GGA-PBEsol run on orthorhombic AlGaMn [Amm2], Sn_Al center (site 1 of 2), 1 in 12 finished: length of lattice vector a = 4.209 Å, cell parameter along the b axis = 5.251 Å, unit-cell edge length c = 8.454 Å, doped-site bond distance d_avg, averaged over the 10 nearest neighbours = 2.769 Å, relative change in volume per atom = 1.162 %
PBE0-1/3 run on tetragonal AuLa2LiO2Se2 [P-4m2], neutral Se_Au center, 32-atom cell (remark: doubtful: the cells may differ in a second way, such as a distortion that only some of them made, so their differences needn't come from the stated change) finished: theoretical max. energy gap near EF = 2.199 eV, theoretical energy gap between occupied and unoccupied states = 2.199 eV
GGA-PBEsol run on (10-10)-oriented hexagonal PdGdSb surface [P63mc], 3.9 Å film finished: mean NN distance = 2.720 Å, slab thickness between the outermost nuclei = 3.728 Å, minimum distance between any two atoms = 2.621 Å
r²SCAN run on Sn5Ge11 [Cm], Bi substituting for Sn (site 1 of 5), 1 in 15 finished: length of lattice vector a = 7.308 Å, cell parameter along the b axis = 4.227 Å, unit-cell edge length c = 27.94 Å, doped-site bond distance d_avg, averaged over the 4 nearest neighbours = 2.869 Å, relative change in volume per atom = 0.902 %
r²SCAN+SOC run on monoclinic PdTe5 [P2/m] finished: theoretical electronic band gap = 0.00 eV
PET-OMat-S (machine-learned potential) run on (11-20)-oriented trigonal Mo4W3Ta2 surface [P-3m1], 6.7 Å film finished: surface energy per unit area = 2.96 J/m2
GGA-PBEsol run on NiNbO4 [C2/m], (001) surface, 18.4 Å film finished: net magnetic moment μ = 0.07 μ_B/atom
GGA-PBEsol run on tetragonal In5Ni [I4/mcm], Ge_In center (10-fold site), 1 in 20 finished: substitution energy E_sub = 0.22 eV
r²SCAN+D3(BJ)-ATM run on rhombohedral RuCa3O6 [R-3] finished: maximum atom-resolved spin moment = 1.299 μB
r²SCAN run on monoclinic PtCoFe4 [P2/m] finished: electronic density of states near the Fermi level (within about 0.4 eV) = 0.596 states/eV per atom, degree of spin polarisation around EF = -56.07 %, maximum atom-resolved spin moment = 2.980 μB
r²SCAN run on rhombohedral Pt3RhCa2 [R-3m], Au_Pt center, 1 in 12 finished: substitution energy E_sub = 0.73 eV
GGA-PBEsol run on CrAlF6 [R-3], neutral Cu interstitial, 32-atom cell, from the pure elements finished: formation enthalpy = 3.39 eV
HISS run on CuC3NH4I, neutral N_C center (next to 1 H) in a sheet, 40-atom cell (remark: doubtful) finished: ionization potential = 5.32 eV
DFT-LDA run on CuAl2Se4 [P-42m], neutral Se vacancy, 28-atom cell, from the pure elements finished: formation enthalpy = 1.94 eV
r²SCAN+D3(BJ) run on monoclinic ZrHf4S5Se5 [Cm], two-dimensional crystal, 1 layer (remark: doubtful) finished: EA = 4.99 eV
r²SCAN run on orthorhombic Hf5Sb3 [Fmmm], neutral H_i center, 32-atom cell finished: maximum host-atom displacement = 0.073 Å
HSE run on In5Ga2AlN8 [P3m1], O substituting for N (site 2 of 8), 1 in 24 (remark: doubtful: it includes the strain energy of another functional's geometry) finished: substitution energy E_sub = -2.06 eV
AM05 run on Y3CuZnAg [I4/mmm] finished: electronic density of states near the Fermi level (within about 0.4 eV) = 0.893 states/eV per atom
TASK run on Ag2Pt, (10-11)-cut slab, about 11 Å thick ({511} on the underlying cubic axes), with Au for the outermost Ag finished: E_vac − EF = 4.82 eV
GGA-PBEsol run on orthorhombic AlGa2Sb3 [Pmm2], neutral Ga_Sb center (site 1 of 4), 24-atom cell (remark: doubtful) finished: net spin magnetic moment per cell = 0.419 μB, maximum atom-resolved spin moment = 0.053 μB
GGA-PBEsol run on (010)-oriented orthorhombic CoZr4 surface [Ibam], 6.3 Å film finished: E_vac − EF = 3.61 eV
r²SCAN run on tetragonal In9La2Ca [P4/mmm] finished: length of lattice vector a = 4.739 Å, unit-cell edge length c = 14.29 Å
r²SCAN run on ZnAg2La3, (110)-cut slab, about 11 Å thick ({110} on the underlying cubic axes) finished: electronic density of states near the Fermi level (within about 0.2 eV) = 0.978 states/eV per atom
HISS+SOC run on tetragonal AlGa2BN4 [P-42m], In_B center, 1 in 4 finished: theoretical max. energy gap near EF = 4.742 eV, theoretical energy gap between occupied and unoccupied states = 4.742 eV
r²SCAN run on rhombohedral Sn2Se3 (tin sesquiselenide) [R-3c] finished: electronic density of states near the Fermi level (within about 0.2 eV) = 0.579 states/eV per atom
r²SCAN run on (11-20)-oriented hexagonal In2Pt4YCa surface [P-6m2], 11.3 Å film (remark: doubtful) finished: electronic density of states near the Fermi level (within about 0.2 eV) = 0.370 states/eV per atom
HISS run on (001)-oriented pyrite-type GeN2 surface, 4.7 Å film finished: ionization potential = 6.03 eV
DFT-LDA run on MnAu6Ag2 [C2/m] finished: electronic density of states near the Fermi level (within about 0.4 eV) = 0.317 states/eV per atom, degree of spin polarisation around EF = -13.76 %, maximum atom-resolved spin moment = 4.045 μB
HSE run on (11-20)-oriented trigonal BiInAu surface [P3m1], 9.4 Å film finished: E_vac − EF = 4.22 eV
LDA+U run on tetragonal CrSrF4 [I4/mcm] finished: maximum atom-resolved spin moment = 3.809 μB
vdW-DF-C09 run on orthorhombic Al6Ru [Cmcm], Pd_Al center (site 3 of 3), 1 in 24 (remark: doubtful: it includes the strain energy of another functional's geometry) finished: substitution energy E_sub = -0.92 eV
GGA-PBEsol run on tetragonal PbGe3Te12 [I4/mmm] finished: volume = 29.7 Å3/atom